Calculated properties

1. hexagonal Nb₄ZnSnC₂ (space group P-6m2): DFT (r2SCAN) lattice parameter a 3.194 Å, cell parameter along the c axis 13.77 Å